Simulation summary

formula; space group; case; method; remark; result
clean GaAs(001)-c(4×4)β; -; reaction CBr4(g) → CBr3* + Br* (dissociative adsorption) at the two atoms of one dimer (bare As and bare As), the dimer is the middle one of its block, 1.28 nm² cell; rev-vdW-DF2//r²SCAN+rVV10; not checked against measurements; reaction energy from separated reactants to product -0.45 eV
α-cristobalite SiO2(101) with 4.9 single silanols per nm²; -; reaction O-H* + Si(nPr)Cl3 → O-SiCl3* + C3H8 (first ligand exchange), 1.63 nm² cell; transition-state theory on rev-vdW-DF2//r²SCAN+rVV10; r2SCAN+rVV10 missed its lab check on barriers; "log10 of the rate constant in s⁻¹ from the adsorbed state at 300 °C -4.3; log10 of the rate constant in s⁻¹ from the adsorbed state at 400 °C -2.0"
gas-phase reaction Al(C2H5)2(CH3) → Al(C2H5)(CH2)(CH3) + CH3; -; -; optB88-vdW//PBE0-D3(BJ); not checked against measurements; reaction enthalpy ΔrH at T = 298 K 330.2 kJ mol⁻¹
(111)-oriented polar orthorhombic ZrO2 (space group Pca2_1) between short-circuited nitrogen-terminated WN(0001) electrodes; -; 6-cation-layer monodomain film, abrupt interfaces, NiAs-type WN electrodes strained to match, cubic fluorite as the polarization reference; RPBE on r²SCAN+rVV10 geometries; "not checked against measurements; an electrode reconstructed"; out-of-plane electric field Ez inside the film (negative if antiparallel to P) -5.7 MV/cm
4H-SiC(0001), with one H on each top Si atom, after adsorbing 2.0 H per nm²; -; removal of one surface atom as CH4(g), in-plane supercell area: 0.98 nm2; r²SCAN+rVV10; "not checked against measurements; a rebuilt layer, which a real surface needn't reach; an upper bound; on the hexagonally stacked one of this polytype's two terraces"; energy required for removal at the least strongly held site found, any ligands being taken from the surface 3.34 eV
ruthenium vacancy diffusion along the Σ3(112)[1-10] STGB in CsCl-structured RuAl; -; -; DFT (PBEsol); not checked against measurements; "ΔEm ([1-10]) 1.92 eV; ΔEm ([11-1]) 2.55 eV; lowest activation energy for migration along the boundary minus that in the bulk -0.27 eV; migration barrier in the easiest direction minus the bulk's, plus the segregation energy -0.46 eV"
NiSi2; Fm-3m; interstitial B (B_i); LAK + defect scattering theory; "not checked against measurements; the real crystal may never be dilute in its defects"; dρ_0/dc (c → 0) 9.45 μΩ cm per at.%
unsupported (100) thin film of I41/amd anatase TiO2 with a thickness of 8 metal-atom layers; -; relaxed in-plane lattice parameters, as-cut surface areas, clean surfaces; r²SCAN on r²SCAN+rVV10 geometries; not checked against measurements; "surface energy σ (mean of both faces) 0.8 J/m²; magnitude of the vacuum-level offset between the two faces 0.00 eV"
amorphous In-Ga-Zn oxide (In:Ga:Zn = 5:1:3); -; "O atom (bonded to 3 In and 1 Zn; 2.46 Å from the defect) at interstitial H (charge -1; as H on metal; nearest metals In at 1.9 Å, In at 2.1 Å, Ga at 2.2 Å, Zn at 3.0 Å and Zn at 3.1 Å)"; HSE06 on r²SCAN geometries; "such values missed their lab check; a learned potential made the glass; usually not the lowest form at this charge"; C_Q (e²qQ/h) of ¹⁷O 3.31 MHz
β-Si3N4 (0001) surface with NH2 and NH densities of 6.0 and 6.0 nm⁻², respectively; -; reaction N-H* + SiH(NMe2)3 → N-Si(NMe2)3* + H2 (first ligand exchange), 1.50 nm² simulation cell; HSE06-D3(BJ)//r²SCAN+rVV10; "not checked against measurements; includes a rearrangement after desorption"; energy needed to release the adsorbed product into the gas phase -0.53 eV
TiSi2; Fddd; (110) cleavage, C54-type structure, setting with b < a < c, cleavage between layers 0.72 Å apart, Si termination on both faces; PBEsol on rescaled r²SCAN geometries; "not checked against measurements; may be of another magnetic state"; "relaxed W_sep (1×1 cell, total for the two surfaces) 4.34 J/m²; ideal work of separation W_sep to create two unrelaxed surfaces 5.24 J/m²; maximum traction under rigid separation (estimated at the r2SCAN peak-traction opening) 32.5 GPa"
fluorinated wurtzite ZnO(0001), with 5.6 bridging F per nm²; -; "surface Zn atom (bonded to 3 O and F; 1.3 Å below the surface's top heavy atom; one of 6 alike)"; r²SCAN ΔSCF on r²SCAN+rVV10 geometries; "its lab check passed, but had no case like this; the slab has an unscreened polarization field"; ΔBE_final(Zn 2p3/2) vs. substrate peak 0.30 eV
Mo(110) surface covered by half a monolayer of oxygen on triply coordinated sites in a (2×1) pattern; -; reaction H2 → H* + H* (on the surface's metal atoms), A = 1.12 nm², P = 10 Pa; transition-state theory on r²SCAN+rVV10; "this method missed its lab check on barriers; assumes that the H is carried off"; "base-10 logarithm of the per-site net rate in s⁻¹ at 150 °C, assuming no competing reactions 4.0; base-10 logarithm of the per-site net rate in s⁻¹ at 250 °C, assuming no competing reactions 3.7; base-10 logarithm of the per-site net rate in s⁻¹ at 350 °C, assuming no competing reactions 3.6; base-10 logarithm of the per-site net rate in s⁻¹ at 450 °C, assuming no competing reactions 3.5"
CH2OH* → CHOH* + H* on Ru(0001); -; -; RPBE//rev-vdW-DF2; not checked against measurements; ΔrE for separately adsorbed species -0.20 eV
ordered GeSe0.75S0.25; P-1; substitutional As impurity at the Se site (As_Se), ordered alloy, site 2i, nearest neighbors Ge ×3, mean distance 2.57 Å, μ set to pure-element values; HSE06 hybrid DFT; not checked against measurements; "formation energy for EF in the middle of the band gap 0.88 eV; defect charge state q (EF at midgap) -1 e; defect formation energy at the valence band maximum (q = 0) 1.45 eV; defect formation energy at the valence band maximum (q = -1) 1.61 eV"
clean stepped Si(001)-2×1 with rebonded SB steps; -; reaction SiH3Cl(g) → SiH2Cl* + H* (dissociative adsorption) at the two atoms of the upper terrace's last dimer (bare Si and bare Si), 4.73 nm² simulation cell; transition-state theory on rev-vdW-DF2//r²SCAN+rVV10; "r2SCAN+rVV10 missed its lab check on barriers; the steps were kept buckled, though a level form with spins is lower in some methods"; "log₁₀ of the rate of crossing the barrier from the gas, per free site, in s⁻¹, at p = 1 Torr and T = 400 °C 2.5; log₁₀ of the rate of crossing the barrier from the gas, per free site, in s⁻¹, at p = 1 Torr and T = 600 °C 2.4; log₁₀ of the rate of crossing the barrier from the gas, per free site, in s⁻¹, at p = 1 Torr and T = 800 °C 2.3; log₁₀ of the rate of crossing the barrier from the gas, per free site, in s⁻¹, at p = 1 Torr and T = 1000 °C 2.3; log10 of the rate constant in s⁻¹ from the adsorbed state at 400 °C 9.9; log10 of the rate constant in s⁻¹ from the adsorbed state at 600 °C 10.2"
reaction Si2H6* + Br* → SiH3SiH2* + HBr* on Si-terminated TaSi2(10-12); -; -; harmonic transition-state theory on rev-vdW-DF2; this method missed its lab check on barriers; log10 of the reverse reaction rate per site in s⁻¹ at unit coverages and 300 °C 10.1
amorphous-phase Na2Si2O5; -; reaction Si-O + H2O → Si-OH + H-O of one molecule with one Si-O bond, attack on Si in one SiO4 unit, breaking a representative 1.58 Å bond to O with 1 Si and 3 Na neighbors at 92°, 108° and 132° to that bond; transition-state theory on r²SCAN+rVV10; "not checked against measurements; a learned potential made the glass; other bonds change too; may be several orders of magnitude too high; the search is unsure in glasses with a metal; the attacked bond doesn't fully break; no tunnelling or back reaction"; log10 of the number of reactions per bond per second at 25 °C when equilibrated with the gas at 1 bar -11.4
Cu2O(100) model of the Cu native oxide, with 5.6 bridging OH sites per nm²; -; reaction O-H* + HfCpCl3 → O-Hf(C5H5)Cl2* + HCl (HfCpCl3 = trichloro(cyclopentadienyl)hafnium), 1.43 nm² periodic slab model; HSE06-D3(BJ)//r²SCAN+rVV10; r2SCAN+rVV10 missed its lab check on barriers; apparent barrier (transition state vs. separated reactants) -0.88 eV
amorphous SiO2 network averaging 1/6 OH group per Si atom (model stoichiometry Si36O75H6); -; reaction Si-O + H2O → Si-OH + H-O of one molecule with one Si-O bond, averaged over 3 representative bonds; PBE0-D3(BJ) on r²SCAN+rVV10 geometries; "barely checked against measurements; the glass is a bond-switching model; probably about 0.2 eV too low, to judge by coupled cluster on molecules"; "saddle-point energy (isolated molecule + pristine glass taken as zero) 1.26 eV; energy barrier relative to the most stable pre-reaction complex at the bond 1.65 eV"
gas-phase reaction Si(NEt2)4 + H2S → Si(NEt2)3(SH) + HNEt2; -; -; ωB97M-V//PBE0-D3(BJ); not checked against measurements; "reaction enthalpy ΔHr at T = 298 K 2.1 kJ mol⁻¹; reaction Gibbs free energy at 298 K and 1 bar -19 kJ mol⁻¹; reaction Gibbs free energy at 500 K and 1 bar -31 kJ mol⁻¹; reaction Gibbs free energy at 700 K and 1 bar -43 kJ mol⁻¹"
electron-induced dipolar dissociation of gaseous SiCl(NCO) into Cl⁻ and Si(NCO)⁺; -; -; PBE0-D3(BJ)//ωB97X-D3(BJ); not checked against measurements; thermochemical threshold at 0 K 7.92 eV
aqueous cleavage of the Si-O bond of Si(OH)3-OH by HF with HCl; -; extra explicit H2O: 3, etchant: 1 mol/L, preassociated, mechanism: associative; PBE0-D3(BJ)/SMD//B3LYP-D4; this method missed its lab check; "reactant-complex free energy at 25 °C, referenced to the free reactants 5.7 kJ mol⁻¹; G_rel of the Si–F bond-forming, H-transfer transition state TS1 (25 °C, zero at separated reactants) 59.4 kJ mol⁻¹; relative Gibbs energy of intermediate 1 (adduct, 25 °C, separated reactants = 0) 32.8 kJ mol⁻¹; ΔG(separated reactants → TS2) at 25 °C with 2 H transfers in TS2 39.3 kJ mol⁻¹; second-intermediate free energy referenced to the free reactants (adduct, 25 °C) 20.9 kJ mol⁻¹; G(INT3, adduct) − G(separated reactants) at 25 °C 17.6 kJ mol⁻¹"
second transition state in the aqueous oxidation of the Si-Si bond of SiHF-Si on an edge of a ten-atom cage cut from silicon and capped with H, as on a (100) face (a cluster model of silicon) by H2O2; -; "3 further explicit waters, etchant at 1 mol/L, multistep oxidation; at this point: Si-O forms, Si-Si breaks, O-O breaks and 2 H transfers"; ωB97M-V/SMD//B3LYP-D4; -; "WBI(Si–Si_leaving) 0.69; charge of the central Si in Knizia's intrinsic atomic orbital scheme 0.94 e; intrinsic atomic orbital (IAO) charge of the departing silicon 0.02 e"
Si2H6 adsorbed on bare MgO(100); -; coverage 0.71 per nm², intact; r²SCAN+rVV10; -; "min. d(H–Mg), adsorbate H to surface Mg 2.42 Å; largest Δd(Si-Si) on adsorption -0.003 Å; largest Si-H bond length change, adsorbed minus free molecule 0.003 Å"
gas-phase reaction Rh(EtCp)(cod) → Rh(EtCp) + cod; -; cod: 1,5-cyclooctadiene; a collision-limit estimate on ωB97M(2)//PBE0-D3(BJ); not checked against measurements; "maximum possible log10 k∞ at 200 °C, k∞ in s⁻¹ -22.8; maximum possible log10 k∞ at 300 °C, k∞ in s⁻¹ -15.0; maximum possible log10 k∞ at 400 °C, k∞ in s⁻¹ -9.5"
ZrIrSi; Pnma; r2SCAN structure, axes b < a < c; r2SCAN meta-GGA; -; "ballistic conductance per unit area across the (001) plane 0.434 ×10¹⁵ S/m²; ballistic conductance per unit area across the (100) plane 0.337 ×10¹⁵ S/m²; ballistic conductance per unit area across the (010) plane 0.431 ×10¹⁵ S/m²; ballistic conductance per unit area across the (110) plane 0.394 ×10¹⁵ S/m²; ballistic conductance per unit area across the (101) plane 0.407 ×10¹⁵ S/m²; ballistic conductance per unit area across the (011) plane 0.443 ×10¹⁵ S/m²"
Zn-substituted wurtzite BeO (33.3% cation-site substitution); -; zero stress, one Be32Zn16O48 special quasirandom structure (SQS); HSE06 hybrid DFT; not checked against measurements; "a-axis length 2.874 Å; lattice constant c 4.651 Å"
bare, distorted (100) surface of cubic TaN; -; "O atom (bonded to 2 Ta of the surface; one of 2 alike) of reacted O3 (split into 3 × O (on Ta)), θ = 0.65 nm⁻²"; RPBE ΔSCF on r²SCAN+rVV10 geometries; "not checked against measurements; the thin slab distorts; the surface is metastable, as it has a lower form; the slab is probably too thin, so it may be 0.4 eV off; other products may be lower"; change in O 1s binding energy from that of O bonded to O in O3 vapour, after adding the surface's pre-adsorption work function -8.27 eV
gaseous Al2Me6⁺; -; doublet, cation of: trimethylaluminium dimer; ωB97X-D3(BJ); -; energy of zero-point vibrations 5.869 eV
fluorinated monoclinic ZrO2(-111), with 18.0 F per nm²; -; etch step *ZrF4 + HF(g) → *ZrF4-F + H (on 1 O) (HF splitting its H-F bond), at a site with one Zr that starts bonded to O at 1.97, O at 1.99, O at 2.24, F at 2.02, F at 2.07, F at 2.16 and F at 2.36 Å, 1.33 nm² cell; HSE06-D3(BJ)//r²SCAN+rVV10; the surface is metastable, as it has a lower form; "calculated band gap of the thin slab before the reaction step, including surface states 5.85 eV; E_HOMO − E_vac of the slab before reaction -10.5 eV; LUMO level of the slab before the etch step (E_vac = 0) -4.65 eV; calculated thin-slab bandgap (transition state, surface states included) 5.76 eV"
interstitial H at the coincidence interface of C54 TiSi2(001) with bcc Ta(110); -; one solute atom every 1.18 nm², tantalum strained 1.6% and 0.2% to fit a 6:15 ratio of surface cells at 10.7° rotation, in the setting with a shortest and c longest; r2SCAN meta-GGA; "not checked against measurements; an idealized interface, with no sites tried inside the Ta"; segregation energy at the most stable site, relative to an interstitial site in bulk TiSi2 (negative = favourable) -0.99 eV